Simulation summary

| formula | case | theory | remark | result |
|---|---|---|---|---|
| amorphous In-Ga-Zn oxide (In:Ga:Zn = 1:3:6) | O atom (bonded to 4 Zn; 2.88 Å from the defect) at an O vacancy (charge +2; the missing O was bonded to 1 Ga and 3 Zn; nearest metals Zn at 2.0 Å, Zn at 2.5 Å, Zn at 2.8 Å, Zn at 2.8 Å and Ga at 3.0 Å) | LAK on r2SCAN geometries | such values missed their lab check; a learned potential made the glass; includes a lasting rearrangement of the glass | ¹⁷O quadrupolar coupling constant C_Q -3.18 MHz |
| amorphous InGaZnO_x (In/Ga/Zn molar ratio 4/2/3) | O atom (bonded to 2 In and 1 Ga; 2.80 Å from the defect) at an O vacancy (charge +2; the missing O was bonded to 4 In; nearest metals In at 2.3 Å, In at 2.5 Å, In at 2.6 Å, Zn at 3.2 Å and In at 3.4 Å) | LAK on r2SCAN geometries | such values missed their lab check; a learned potential made the glass | ¹⁷O quadrupolar coupling constant C_Q 2.94 MHz |
| amorphous ternary oxide containing indium and zinc in a mole ratio of 2 to 1 | O atom (bonded to 3 In and 1 Zn; to 3 In without the defect; 2.70 Å from the defect) at interstitial H (charge -1; as H on metal; nearest metals In at 2.0 Å, In at 2.1 Å, In at 2.8 Å, In at 3.0 Å and Zn at 3.0 Å) | r²SCAN | such values missed their lab check; a learned potential made the glass; usually not the lowest form at this charge; includes a lasting rearrangement of the glass | ¹⁷O quadrupolar coupling constant C_Q 2.00 MHz; asymmetry parameter η of the electric field gradient tensor 0.72 |
| amorphous ternary oxide containing indium and gallium in a mole ratio of 1 to 1 | O atom (of a hydroxyl; neighbours Ga at 1.94 Å (which has 4 O), In at 2.28 Å (6 O), In at 2.40 Å (4 O); H at 1.004 Å; 1.0 Å from the defect) at interstitial H (charge -1; as a hydroxyl; nearest metals Ga at 2.3 Å, Ga at 2.6 Å, In at 2.6 Å, Ga at 2.6 Å and In at 2.7 Å) | HSE06 on r2SCAN geometries | such values missed their lab check; a learned potential made the glass; metals trap two of the electrons, and in HSE06 such forms are almost never as stable as charge +1; includes a lasting rearrangement of the glass; the sign means little, as η is near 1 | ¹⁷O quadrupolar coupling constant C_Q -3.94 MHz; asymmetry parameter η of the electric field gradient tensor 0.94 |
| amorphous ternary oxide containing indium and zinc in a mole ratio of 1 to 2 | O atom (bonded to 1 In and 3 Zn at 1.96 to 2.16 Å), pristine, quenched model 5 | LAK on r2SCAN geometries | such values missed their lab check; a learned potential made the glass | ¹⁷O quadrupolar coupling constant C_Q 0.65 MHz |
| amorphous InGaZnO_x (In/Ga/Zn molar ratio 3/1/1) | O atom (bonded to 2 In and 1 Ga; 3.65 Å from the defect) at an O vacancy (charge 0; the missing O was bonded to 2 In and 1 Ga; nearest metals In at 1.6 Å, Ga at 1.7 Å, In at 2.2 Å, In at 3.1 Å and Zn at 3.5 Å) | HSE06 on r2SCAN geometries | such values missed their lab check; a learned potential made the glass | ¹⁷O quadrupolar coupling constant C_Q 3.66 MHz |
| amorphous Ga-Zn oxide (Ga:Zn = 5:1) | O atom (bonded to 3 Ga; 3.94 Å from the defect) at an O vacancy holding one H (charge -1; as H on metal; the missing O was bonded to 3 Ga; nearest metals Ga at 1.6 Å, Ga at 1.7 Å, Ga at 2.2 Å, Ga at 3.2 Å and Ga at 3.3 Å) | LAK on r2SCAN geometries | such values missed their lab check; a learned potential made the glass; metals trap two of the electrons | ¹⁷O quadrupolar coupling constant C_Q 5.70 MHz |
| amorphous ternary oxide containing indium and zinc in a mole ratio of 1 to 5 | O atom (neighbours Zn at 1.94 Å (which has 4 O), Zn at 1.99 Å (4 O), Zn at 2.10 Å (5 O), In at 2.15 Å (6 O); 3.1 Å from the defect) at an O vacancy (charge +2; the missing O was bonded to 4 Zn; nearest metals Zn at 2.2 Å, Zn at 2.2 Å, Zn at 2.3 Å, Zn at 2.6 Å and In at 2.9 Å) | HSE06 on r2SCAN geometries | such values missed their lab check; a learned potential made the glass | ¹⁷O quadrupolar coupling constant C_Q 2.39 MHz; asymmetry parameter η of the electric field gradient tensor 0.57 |
| amorphous InGaZnO_x (In/Ga/Zn molar ratio 2/1/2) | O atom (bonded to 2 Ga and 1 Zn; to 2 Ga and 2 Zn without the defect; 3.29 Å from the defect) at an O vacancy (charge 0; the missing O was bonded to 1 In and 3 Zn; nearest metals Zn at 1.5 Å, In at 1.9 Å, Zn at 2.3 Å, Zn at 2.5 Å and Zn at 3.7 Å) | LAK on r2SCAN geometries | such values missed their lab check; a learned potential made the glass | ¹⁷O quadrupolar coupling constant C_Q 4.18 MHz |
| amorphous InGaZnO_x (In/Ga/Zn molar ratio 4/1/1) | O atom (bonded to 3 In and 1 Zn; 2.49 Å from the defect) at an O vacancy with one H 4.2 Å away (charge -1; as H on metal; the missing O was bonded to 1 In and 2 Ga; the metals nearest to the vacant site are Zn at 1.7 Å, In at 1.8 Å, In at 2.3 Å, In at 2.4 Å and Ga at 3.5 Å) | LAK on r2SCAN geometries | such values missed their lab check; a learned potential made the glass; metals trap two of the electrons, and in HSE06 such forms are almost never as stable as charge +1 | ¹⁷O quadrupolar coupling constant C_Q 1.74 MHz |
| amorphous InGaZnO_x (In/Ga/Zn molar ratio 1/3/2) | O atom (bonded to 1 Ga and 2 Zn; to 1 Ga and 3 Zn without the defect; 3.69 Å from the defect) at interstitial H (charge +1; as a hydroxyl; nearest metals Ga at 2.4 Å, In at 2.6 Å, Ga at 2.7 Å, Zn at 2.9 Å and Ga at 3.2 Å) | r²SCAN | such values missed their lab check; a learned potential made the glass | ¹⁷O quadrupolar coupling constant C_Q 4.09 MHz; asymmetry parameter η of the electric field gradient tensor 0.27 |
| amorphous In-Ga-Zn oxide (In:Ga:Zn = 2:1:3) | O atom (bonded to 1 In and 3 Zn; 2.95 Å from the defect) at an O vacancy holding one H (charge +1; as H on metal; the missing O was bonded to 4 In; nearest metals In at 2.1 Å, In at 2.2 Å, In at 2.4 Å, In at 2.7 Å and Zn at 3.0 Å) | r²SCAN | such values missed their lab check; a learned potential made the glass | ¹⁷O quadrupolar coupling constant C_Q 1.92 MHz; asymmetry parameter η of the electric field gradient tensor 0.81 |
| amorphous ternary oxide containing gallium and zinc in a mole ratio of 1 to 5 | O atom (bonded to 4 Zn; 1.68 Å from the defect) at interstitial H (charge +1; as a hydroxyl; nearest metals Zn at 2.3 Å, Zn at 2.4 Å, Zn at 2.4 Å, Ga at 2.6 Å and Zn at 3.1 Å) | r²SCAN | such values missed their lab check; a learned potential made the glass; includes a lasting rearrangement of the glass | ¹⁷O quadrupolar coupling constant C_Q 3.15 MHz; asymmetry parameter η of the electric field gradient tensor 0.82 |
| amorphous In-Ga-Zn oxide (In:Ga:Zn = 3:2:1) | O atom (bonded to 4 In at 2.10 to 2.33 Å), defect-free, quenched sample 6 | r2SCAN with semicore states | such values missed their lab check; a learned potential made the glass; the sign means little, as η is near 1 | ¹⁷O quadrupolar coupling constant C_Q -2.01 MHz |
| amorphous InGaZnO4 of low density (4.75 g/cm³) | O atom (bonded to 2 In, 1 Ga and 1 Zn; 3.08 Å from the defect) at an O vacancy holding one H (charge -1; as H on metal; the missing O was bonded to 3 In; nearest metals In at 1.7 Å, In at 1.7 Å, In at 2.2 Å, Zn at 3.1 Å and Zn at 3.3 Å) | r²SCAN | such values missed their lab check; a learned potential made the glass; it may ionize in a larger cell; metals trap two of the electrons, and in HSE06 such forms are almost never as stable as charge +1; the sign means little, as η is near 1 | ¹⁷O quadrupolar coupling constant C_Q -2.72 MHz; asymmetry parameter η of the electric field gradient tensor 0.99 |
| amorphous In-Ga-Zn oxide (In:Ga:Zn = 1:4:1) | O atom (bonded to 1 In and 2 Ga at 1.88 to 2.17 Å), defect-free, quenched sample 7 | LAK on r2SCAN geometries | such values missed their lab check; a learned potential made the glass | ¹⁷O quadrupolar coupling constant C_Q 5.02 MHz |
| amorphous In-Ga-Zn oxide (In:Ga:Zn = 2:3:1) | O atom (bonded to 3 In and 1 Zn; 2.91 Å from the defect) at interstitial H (charge -1; as H on metal; nearest metals In at 1.9 Å, In at 2.0 Å, Ga at 2.7 Å, In at 3.1 Å and Zn at 3.2 Å) | LAK on r2SCAN geometries | such values missed their lab check; a learned potential made the glass; usually not the lowest form at this charge; includes a lasting rearrangement of the glass | ¹⁷O quadrupolar coupling constant C_Q 3.11 MHz |
| amorphous ternary oxide containing indium and gallium in a mole ratio of 1 to 2 | O atom (bonded to 1 In and 2 Ga; 3.91 Å from the defect) at an O vacancy (charge +2; the missing O was bonded to 2 In and 1 Ga; nearest metals Ga at 2.0 Å, In at 2.1 Å, In at 2.5 Å, In at 3.0 Å and In at 3.2 Å) | HSE06 on r2SCAN geometries | such values missed their lab check; a learned potential made the glass | ¹⁷O quadrupolar coupling constant C_Q 4.08 MHz |
| amorphous ternary oxide containing indium and zinc in a mole ratio of 5 to 1 | O atom (bonded to 3 In at 2.08 to 2.20 Å), pristine, quenched model 7 | r2SCAN with semicore states | such values missed their lab check; a learned potential made the glass | ¹⁷O quadrupolar coupling constant C_Q 3.34 MHz |
| glassy Ga2O3 | O atom (bonded to 4 Ga; to 3 Ga without the defect; 3.77 Å from the defect) at interstitial H (charge -1; as H on metal; nearest metals Ga at 1.6 Å, Ga at 1.8 Å, Ga at 2.8 Å, Ga at 2.9 Å and Ga at 3.0 Å) | LAK on r2SCAN geometries | such values missed their lab check; a learned potential made the glass; usually not the lowest form at this charge | ¹⁷O quadrupolar coupling constant C_Q -1.61 MHz |
| amorphous In-Ga-Zn oxide (In:Ga:Zn = 1:1:4) | O atom (bonded to 1 In, 1 Ga and 1 Zn; 2.84 Å from the defect) at interstitial H (charge -1; as H on metal; nearest metals Zn at 1.6 Å, Zn at 1.7 Å, Ga at 3.0 Å, Ga at 3.1 Å and Zn at 3.6 Å) | r²SCAN | such values missed their lab check; a learned potential made the glass; usually not the lowest form at this charge | ¹⁷O quadrupolar coupling constant C_Q 4.31 MHz; asymmetry parameter η of the electric field gradient tensor 0.46 |
| amorphous ternary oxide containing indium and gallium in a mole ratio of 3 to 1 | O atom (bonded to 3 In; 2.87 Å from the defect) at interstitial H (charge +1; as a hydroxyl; nearest metals In at 2.6 Å, In at 2.6 Å, In at 2.6 Å, In at 2.8 Å and In at 3.2 Å) | HSE06 on r2SCAN geometries | such values missed their lab check; a learned potential made the glass; includes a lasting rearrangement of the glass | ¹⁷O quadrupolar coupling constant C_Q 4.98 MHz |
| amorphous Ga-Zn oxide (Ga:Zn = 1:1) | O atom (bonded to 3 Ga; 3.84 Å from the defect) at interstitial H (charge -1; as H on metal; nearest metals Zn at 1.7 Å, Ga at 1.8 Å, Zn at 3.1 Å, Zn at 3.2 Å and Ga at 3.2 Å) | HSE06 on r2SCAN geometries | such values missed their lab check; a learned potential made the glass; usually not the lowest form at this charge | ¹⁷O quadrupolar coupling constant C_Q 5.36 MHz |
| amorphous ternary oxide containing indium and zinc in a mole ratio of 1 to 1 | O atom (bonded to 4 In; 3.93 Å from the defect) at interstitial H (charge +1; as a hydroxyl; nearest metals Zn at 2.2 Å, In at 2.6 Å, In at 2.7 Å, In at 2.7 Å and In at 2.9 Å) | LAK on r2SCAN geometries | such values missed their lab check; a learned potential made the glass | ¹⁷O quadrupolar coupling constant C_Q -2.17 MHz |
| amorphous In-Ga oxide (In:Ga = 2:1) | O atom (bonded to 2 In and 2 Ga at 1.91 to 2.33 Å), defect-free, quenched sample 8 | r2SCAN with semicore states | such values missed their lab check; a learned potential made the glass | ¹⁷O quadrupolar coupling constant C_Q 1.56 MHz |
| amorphous InGaZnO_x (In/Ga/Zn molar ratio 10/1/1) | O atom (bonded to 3 In; 3.52 Å from the defect) at an O vacancy (charge 0; the missing O was bonded to 3 In and 1 Ga; nearest metals Ga at 1.7 Å, In at 1.9 Å, In at 2.4 Å, In at 2.9 Å and In at 3.5 Å) | HSE06 on r2SCAN geometries | such values missed their lab check; a learned potential made the glass | ¹⁷O quadrupolar coupling constant C_Q 5.52 MHz |
| amorphous ternary oxide containing indium and gallium in a mole ratio of 1 to 5 | O atom (bonded to 3 Ga; 1.90 Å from the defect) at interstitial H (charge -1; as a hydroxyl; nearest metals Ga at 2.3 Å, Ga at 2.5 Å, Ga at 2.6 Å, Ga at 2.7 Å and Ga at 2.9 Å) | LAK on r2SCAN geometries | such values missed their lab check; a learned potential made the glass; metals trap two of the electrons, and in HSE06 such forms are almost never as stable as charge +1; includes a lasting rearrangement of the glass | ¹⁷O quadrupolar coupling constant C_Q 4.08 MHz |
| amorphous In-Ga-Zn oxide (In:Ga:Zn = 1:2:1) | O atom (bonded to 2 Ga and 1 Zn; to 1 In, 2 Ga and 1 Zn without the defect; 2.84 Å from the defect) at interstitial H (charge +1; as a hydroxyl; nearest metals Ga at 2.5 Å, Zn at 2.5 Å, Zn at 2.6 Å, In at 2.8 Å and Ga at 3.0 Å) | r²SCAN | such values missed their lab check; a learned potential made the glass | ¹⁷O quadrupolar coupling constant C_Q 4.03 MHz; asymmetry parameter η of the electric field gradient tensor 0.39 |
| amorphous ternary oxide containing gallium and zinc in a mole ratio of 2 to 1 | O atom (bonded to 2 Ga at 1.79 to 1.82 Å), pristine, quenched model 7 | LAK on r2SCAN geometries | such values missed their lab check; a learned potential made the glass | ¹⁷O quadrupolar coupling constant C_Q 4.36 MHz |
| glassy In2O3 | O atom (bonded to 4 In at 2.13 to 2.27 Å), pristine, quenched model 5 | r2SCAN with semicore states | such values missed their lab check; a learned potential made the glass | ¹⁷O quadrupolar coupling constant C_Q 1.69 MHz |
| amorphous ternary oxide containing gallium and zinc in a mole ratio of 1 to 2 | O atom (bonded to 1 Ga and 3 Zn; 3.92 Å from the defect) at an O vacancy holding two H (charge 0; as two H on metals; the missing O was bonded to 2 Ga and 1 Zn; nearest metals Zn at 1.7 Å, Ga at 2.3 Å, Ga at 2.3 Å, Zn at 3.4 Å and Ga at 3.4 Å) | r²SCAN | such values missed their lab check; a learned potential made the glass | ¹⁷O quadrupolar coupling constant C_Q -2.36 MHz; asymmetry parameter η of the electric field gradient tensor 0.88 |